Calculated properties

Calculations on Al_Ga^{0} in InGa2Al5N8 (C222, No. 21) (supercell size: 32 atoms, reference: pure elements) with N12 yield a formation energy of -1.55 eV.
With SOGGA, we obtain for Sc4Ag2ZnGa (R-3m) a D(E) averaged from about 0.2 eV below to about 0.2 eV above E_F of 0.897 states/eV per atom.
Calculations on V_Se^{0} in Y4SiSeS2 (P2/m, No. 10) (periodic cell with 32 atoms) with r²SCAN yield a mean outward displacement of first-shell atoms from the defect site of -0.028 Å and a largest atomic shift in the host crystal of 0.046 Å.
With GGA-PBEsol, we obtain for Si substituting for Ga in Sc2ZnGa (P4/mmm) (1 in 8) an energy of substitution of -0.14 eV.
With HISS, we obtain for Zr2N2Te(11-20) (P6_3/mmc, No. 194) (3.7 Å thick layer) a theoretical band gap of 1.89 eV.
With r²SCAN, we obtain for LaB2C (R-3m) a cell volume per atom of 12.9 Å³ per atom.
Calculations on V_Hf^{0} in Hf2Ti3Rh (R-3m, No. 166) (periodic cell with 24 atoms) with r²SCAN+SOC yield a D(E) averaged from about 0.4 eV below to about 0.4 eV above E_F of 1.236 states/eV per atom.
With rev-vdW-DF2, we obtain for La3LuO4Bi4S8 (I4mm, No. 107) a mixing enthalpy with respect to P4/nmm LuOBiS2 and P4/nmm LaOBiS2 of 4.203 meV per atom.
With GGA-PBEsol, we obtain for Ti6CoS2(10-10) (P-62m, No. 189) (17.3 Å thick layer) a mean nearest-neighbour distance of 2.441 Å, an extent of the slab's atomic coordinates along the surface normal of 15.83 Å and a shortest interatomic distance d_min of 2.278 Å.
With HSE06, we obtain for BaPt2InSn(010) (P2_1/m, No. 11) (9.3 Å thick layer) (remark: doubtful: it includes the strain energy of another functional's geometry) a surface formation energy of 0.76 J m-2.
Calculations on a neutral Sb vacancy (site 2 of 8) in InGa5Al2Sb8 (P1) (32-atom cell, from the pure elements) with r²SCAN yield a formation energy of 2.65 eV.
Calculations on V_Si^{0} in BaAl2Si2 (I4/mmm, No. 139) (supercell size: 25 atoms, reference: pure elements) with LDA (remark: doubtful: it includes the strain energy of another functional's geometry) yield a formation energy of 1.17 eV.